At the HSE06 level, a Si dangling bond (backed by three O) near the interface of SiO2 on Si0.75Ge0.25(001) strained to Si (3.6 Å into the amorphous SiO2 from interface 2) (remark: one site in one model; one charge is only metastable; this method missed its lab check) shows a transition level above valence band of Si0.75Ge0.25 (+1/0) of -0.17 eV, a transition level below conduction band of Si0.75Ge0.25 (+1/0) of 1.08 eV, a transition level above valence band of amorphous SiO2 (+1/0) of 4.01 eV, a transition level below conduction band of amorphous SiO2 (+1/0) of 3.47 eV, a transition level above valence band of Si0.75Ge0.25 (0/-1) of 1.60 eV and a transition level below conduction band of Si0.75Ge0.25 (0/-1) of -0.68 eV.